{"formula": "CuAl₂(211)/LaMg₃(100) interface", "xc": "r2SCAN+rVV10", "work of separation per unit area [J m-2]": 2.12, "minimum distance across the interface d_min [Å]": 2.60, "Φ(CuAl₂) − Φ(LaMg₃) [eV]": 1.12}
{"formula": "epsilon-Ti₂N", "sg": "P4₂/mnm", "xc": "r2SCAN", "work of adhesion at the interface with Ni(111) calculated with the r2SCAN functional [J m-2]": 3.22}
{"formula": "KCl(100)/TaON(100) junction", "xc": "r2SCAN+rVV10 with HSE06 band edges", "valence band offset of KCl with respect to TaON [eV]": -0.557, "conduction band offset of KCl with respect to TaON [eV]": 2.96}
{"formula": "CaO(100)/Cu₃NbSe₄(100) interface", "xc": "r2SCAN+rVV10", "minimum distance across the interface d_min [Å]": 1.84}